Simulation summary

We ran r2SCAN+rVV10 on ZrRh3(111) on an Au(111) substrate and found that its work of separation is 3.60 J/m², its shortest distance across is 2.82 Å and its contact potential is -0.748 eV.
When P21/m Ta2Se3(10-1) on I4/mmm In(001) is calculated with r2SCAN+rVV10, the work of separation is 0.531 J/m², the shortest distance across is 3.12 Å and the contact potential is 0.624 eV.
When the ZnSe(110)/Sr2NBr(10-14) heterointerface is calculated with r2SCAN+rVV10 with HSE06 band edges, the valence offset (film less substrate) is -0.375 eV and the conduction offset (film less substrate) is -0.912 eV.
We ran r2SCAN+rVV10 with HSE06 band edges on the TeO2(101)/PdS(001) heterointerface and found that its valence offset (film less substrate) is -1.83 eV and its conduction offset (film less substrate) is 1.41 eV.
When Ba3In2O6(001) on a hexagonal MoTe2(0001) substrate is calculated with r2SCAN+rVV10, the work of separation is 0.404 J/m², the shortest distance across is 3.50 Å and the interface dipole is -0.532 eV.
When Bi2Al4O9(100) on a cubic GeTe(110) substrate is calculated with r2SCAN+rVV10, the work of separation is 0.741 J/m², the shortest distance across is 1.84 Å and the interface dipole is -1.37 eV.
When MoP(10-10) on a FeF2(001) substrate is calculated with r2SCAN+rVV10 (remark: this method failed a lab check: work of separation), the work of separation is 1.52 J/m².
When Mg4Te3Se in P-4m2 is calculated with HSE06 with spin-orbit coupling where it matters, over all directions, the mean electron effective mass is 0.23 m_e.
When I4/mmm MoSi2(101) on R-3c AlF3(0001) is calculated with r2SCAN+rVV10, the shortest distance across is 1.66 Å and the interface dipole is -1.46 eV.
When TiN(100) on a NbO(100) substrate, fit 2 is calculated with r2SCAN+rVV10, the work of separation is 2.31 J/m², the shortest distance across is 2.16 Å and the contact potential is -0.204 eV.
We ran HSE06 + SOC on Ge/AlP0.625Sb0.375 on Ge(110) and found that its hole barrier from the first layer into the second is 0.770 eV, its computed first layer's gap is 0.716 eV and its computed second layer's gap is 1.25 eV.
We ran DFT-r2SCAN on Sr3PtSn3 in Imm2 and found that its density is 6.00 g/cm³, its energy above competing phases is 52 meV/atom, its cohesive energy is 3.78 eV/atom and its states at Fermi level is 0.48 per eV per atom.
We ran r2SCAN+rVV10 on Pb(100) on a SrH2(100) substrate and found that its shortest distance across is 2.14 Å and its interface dipole is 0.475 eV.
We ran r2SCAN+rVV10 with HSE06 band edges on the ZrS2(0001)/hexagonal MoTe2(0001) heterointerface, fit 2 and found that its valence offset (film less substrate) is -0.753 eV and its conduction offset (film less substrate) is -0.291 eV.
We ran r2SCAN+rVV10 with HSE06 band edges on ML phosphorene on a Rh(110) electrode (remark: the sheet didn't stay whole; this method failed a lab check: a barrier's change between two contacts, against spectra) and found that its electron barrier is 0.645 eV and its hole barrier is 0.872 eV.
We ran r2SCAN+rVV10 with HSE06 band edges on the PtGe2(110)/BAs(110) interface (remark: this method failed a lab check: a barrier's change between two metals on one substrate) and found that its electron barrier is 1.47 eV and its hole barrier is 0.284 eV.
When the cubic CdSe(110)/cubic ZrO2(110) heterointerface is calculated with r2SCAN+rVV10 with HSE06 band edges, the valence offset (film less substrate) is 2.18 eV and the conduction offset (film less substrate) is -1.42 eV.
When Fe4Pt in I4/m is calculated with DFT-r2SCAN, the net magnetic moment is 2.4 μB/atom.
We ran r2SCAN+rVV10 with HSE06 band edges on the YF3(010)/Cs2GeF6(110) heterointerface and found that its valence offset (film less substrate) is 0.577 eV and its conduction offset (film less substrate) is 2.10 eV.
When RbAu(110) on a SnO2(100) substrate is calculated with r2SCAN+rVV10, the work of separation is 0.943 J/m², the shortest distance across is 2.78 Å and the interface dipole is -3.26 eV.
When YMnC2 in Cmcm is calculated with DFT-r2SCAN, the volume is 12 Å³/atom.
We ran r2SCAN+rVV10 with HSE06 band edges on the trigonal Si3N4(10-10)/ZnSnO3(11-20) heterointerface and found that its valence offset (film less substrate) is 1.67 eV and its conduction offset (film less substrate) is 4.66 eV.
When KCl(100) on a ZnTe(100) substrate is calculated with r2SCAN+rVV10, the work of separation is 0.344 J/m², the shortest distance across is 2.50 Å and the interface dipole is -1.39 eV.
We ran DFT-r2SCAN on the ZrO2/TaTc interface (remark: a learned potential made the glass) and found that its work function of the parted electrode is 4.19 eV and its unrelaxed work of separation is 3.28 J/m².
We ran a dielectric-dependent hybrid + SOC on KNbO3/LaScO3 on a (001) LaScO3 substrate (remark: this method failed a lab check: barrier for electrons) and found that its electron barrier from the first layer into the second is 3.10 eV.
When Fm-3m Ag(100) on P4/nmm ZrSiSe(001) is calculated with r2SCAN+rVV10, the work of separation is 0.918 J/m², the shortest distance across is 2.64 Å and the contact potential is -0.611 eV.
We ran r2SCAN+rVV10 on Ti3SiC2(0001) on a Cu(110) substrate, fit 4 and found that its work of separation is 4.01 J/m², its shortest distance across is 2.48 Å and its contact potential is 0.310 eV.
When Ho(10-10) on a PtP2(100) substrate is calculated with r2SCAN+rVV10, the shortest distance across is 2.66 Å and the interface dipole is -1.83 eV.
When the NbRuSb(110)/Cu2SiSe3(010) heterointerface is calculated with r2SCAN+rVV10 with HSE06 band edges, the valence offset (film less substrate) is 0.0366 eV and the conduction offset (film less substrate) is -0.383 eV.
When LaInO3/SrSnO3 on SrSnO3(001) is calculated with a dielectric-dependent hybrid + SOC, the hole barrier from the first layer into the second is 0.778 eV, the computed first layer's gap is 4.89 eV and the computed second layer's gap is 4.28 eV.
When the Sr3SiO5(101)/zinc-blende BN(110) heterointerface is calculated with r2SCAN+rVV10 with HSE06 band edges, the valence offset (film less substrate) is 0.00327 eV and the conduction offset (film less substrate) is -0.177 eV.
When the SrBi2Ta2O9(100)/CaO(100) heterointerface is calculated with r2SCAN+rVV10 with HSE06 band edges, the valence offset (film less substrate) is -0.150 eV and the conduction offset (film less substrate) is -1.73 eV.